DFT results

LAK on r2SCAN geometries run on non-crystalline InGaZnO4, O atom (bonded to 2 Ga and 1 Zn; 3.91 Å from the defect) at an O vacancy holding two H (charge +2; as one H on metal and a hydroxyl; the missing O was bonded to 2 In and 1 Ga; nearest metals Ga at 1.8 Å, In at 2.1 Å, In at 3.0 Å, Ga at 3.7 Å and Ga at 3.7 Å) (remark: such values missed their lab check; a learned potential made the glass) finished: ¹⁷O QCC (C_Q) = 5.09 MHz
HSE06 on r2SCAN geometries run on amorphous phase of In-Ga-Zn-O with 1:2:1 cation stoichiometry, O atom (bonded to 1 In, 1 Ga and 1 Zn; 2.69 Å from the defect) at an O vacancy (charge +2; the missing O was bonded to 3 In; nearest metals In at 2.3 Å, In at 2.5 Å, In at 2.7 Å, Ga at 3.3 Å and Ga at 3.9 Å) (remark: such values missed their lab check; a learned potential made the glass) finished: ¹⁷O QCC (C_Q) = 5.99 MHz
LAK on r2SCAN geometries run on amorphous In-Ga-Zn oxide (In:Ga:Zn = 2:1:1), O atom (bonded to 4 In at 2.13 to 2.22 Å), defect-free, quenched sample 4 (remark: such values missed their lab check; a learned potential made the glass) finished: ¹⁷O QCC (C_Q) = 1.36 MHz
r2SCAN run on amorphous phase of In-Ga-Zn-O with 10:1:1 cation stoichiometry, O atom (bonded to 3 In; 2.66 Å from the defect) at an O vacancy holding one H (charge -1; as H on metal; the missing O was bonded to 3 In and 1 Zn; nearest metals In at 1.7 Å, In at 2.0 Å, In at 2.3 Å, In at 3.5 Å and In at 3.9 Å) (remark: such values missed their lab check; a learned potential made the glass; it may ionize in a larger cell; metals trap two of the electrons, and in HSE06 such forms are almost never as stable as charge +1) finished: ¹⁷O QCC (C_Q) = 5.01 MHz, ηQ = 0.72
LAK on r2SCAN geometries run on amorphous phase of In-Ga-Zn-O with 2:3:1 cation stoichiometry, O atom (bonded to 1 In and 2 Ga at 1.81 to 2.09 Å), melt-quench model no. 2, without defects (remark: such values missed their lab check; a learned potential made the glass) finished: ¹⁷O QCC (C_Q) = 6.07 MHz
r2SCAN run on amorphous phase of In-Ga-Zn-O with 1:4:1 cation stoichiometry, O atom (bonded to 1 In and 2 Ga; 2.69 Å from the defect) at interstitial H (charge -1; as a hydroxyl; nearest metals Ga at 2.4 Å, In at 2.4 Å, Ga at 2.6 Å, Ga at 2.7 Å and Ga at 3.3 Å) (remark: such values missed their lab check; a learned potential made the glass; metals trap two of the electrons, and in HSE06 such forms are almost never as stable as charge +1; includes a lasting rearrangement of the glass) finished: ¹⁷O QCC (C_Q) = -2.86 MHz, ηQ = 0.68
r2SCAN run on a-In-Ga-O (cation ratio In:Ga = 3:1), O atom (bonded to 3 In and 1 Ga at 1.86 to 2.26 Å), melt-quench model no. 2, without defects (remark: such values missed their lab check; a learned potential made the glass) finished: ¹⁷O QCC (C_Q) = -2.29 MHz, ηQ = 0.67
LAK on r2SCAN geometries run on non-crystalline In2O3, O atom (bonded to 4 In; 2.79 Å from the defect) at interstitial H (charge -1; as a hydroxyl; nearest metals In at 2.6 Å, In at 2.7 Å, In at 3.0 Å, In at 3.1 Å and In at 3.2 Å) (remark: such values missed their lab check; a learned potential made the glass; it may ionize in a larger cell; metals trap two of the electrons, and in HSE06 such forms are almost never as stable as charge +1; includes a lasting rearrangement of the glass) finished: ¹⁷O QCC (C_Q) = 1.79 MHz
HSE06 on r2SCAN geometries run on a-In-Ga-O (cation ratio In:Ga = 2:1), O atom (bonded to 3 In and 1 Ga; 3.63 Å from the defect) at an O vacancy holding two H (charge 0; as two H on metals; the missing O was bonded to 4 In; nearest metals In at 2.1 Å, In at 2.2 Å, In at 2.6 Å, In at 2.6 Å and In at 3.5 Å) (remark: such values missed their lab check; a learned potential made the glass) finished: ¹⁷O QCC (C_Q) = 2.64 MHz
r2SCAN run on amorphous phase of In-Ga-Zn-O with 5:1:3 cation stoichiometry, O atom (bonded to 3 In and 1 Zn; 3.82 Å from the defect) at interstitial H (charge -1; as a hydroxyl; nearest metals In at 2.4 Å, In at 2.6 Å, In at 2.6 Å, Ga at 2.7 Å and In at 3.0 Å) (remark: such values missed their lab check; a learned potential made the glass; the structure isn't a minimum in HSE06; it may ionize in a larger cell; metals trap two of the electrons, and in HSE06 such forms are almost never as stable as charge +1) finished: ¹⁷O QCC (C_Q) = -1.66 MHz, ηQ = 0.29